First-principles data

NiAu₆Zn₃ (P2₁/m, #11) / DFT (r2SCAN) / Ni 3d partial density of states at the Fermi level per eV per Ni atom 1.10 / Au 5d partial density of states at the Fermi level per eV per Au atom 0.077 / Zn 3d partial density of states at the Fermi level per eV per Zn atom 0.005
Fr2TlMo3F12 (R-3m) / r2SCAN+U / modulus of the Mo atomic spin moment with SO coupling 1.69 Bohr magnetons / spin contribution to the total magnetic moment with SOC 3.00 μB per formula unit
C₁₀H₉Cl₂N₃O₅ (P-1, #2) / r2SCAN+rVV10 / ΔHf -0.4 eV atom⁻¹
TiCu8Zn2 (C2/m) / DFT (r2SCAN) / electronic DOS at the Fermi energy 0.38 per eV per atom
antiperovskite Tm₃InN / DFT (r2SCAN) / bulk modulus K 101 GPa
Mg₃MnO₄ (Cmmm, #65) / r2SCAN+U / ⟨V_Bader⟩(Mg) 4.5 Å3 / ⟨V_Bader⟩(Mn) 9.2 Å3 / ⟨V_Bader⟩(O) 13.8 Å3
Ag₂(NO₃)Br (Pnma, #62) / DFT (r2SCAN) / Ag 4d orbital occupancy per atom 9.9 / mean energy of the filled silver 4d states measured from the valence band edge -2.02 eV / N 2p orbital occupancy per atom 1.8 / mean energy of the filled nitrogen 2p states measured from the valence band edge -8.91 eV / Br 4p orbital occupancy per atom 5.5 / mean energy of the filled bromine 4p states measured from the valence band edge -2.83 eV
CrRh₇ (Fm-3m, #225) / DFT (r2SCAN) / unscreened Drude plasma frequency ħω_p 8.28 eV / lowest plasmon energy 9.19 eV / plasmonic FOM (−Re ε/Im ε) at 633 nm 1.1 / opaque-surface solar absorptance α_sol 19 % / T_lum (film thickness 10 nm) 13 % / mean interband ε″ (800–2500 nm) 67